Within r2SCAN+rVV10 with HSE06 band edges, a Ti (0001)/CaCO3 (0001) Schottky contact (remark: this method failed a lab check: a barrier's change between two metals on one substrate) is found to have an electron barrier of 1.81 eV and a hole barrier of 5.33 eV.
a film of NiSi on InGaP2 (001) was studied in r2SCAN with HSE06 band edges (remark: this method failed a lab check: a barrier's change between two contacts on one III–V crystal; this method failed a lab check: a barrier's change between two nitrides or other such compounds on Si or Ge), where its electron barrier equals 0.727 eV and its hole barrier equals 1.01 eV.
SrNiF6 (11-20) on top of monoclinic Ga2O3 (100) was studied in r2SCAN+rVV10 with HSE06 band edges, where its valence offset (film less substrate) equals -2.34 eV and its conduction offset (film less substrate) equals -2.67 eV.
Within r2SCAN+rVV10, CuAlS2 (110) grown on Mg3Nb6O11 (11-20) is found to have a work of separation of 1.41 J/m², a shortest distance across of 1.76 Å and an interface dipole of 1.29 eV.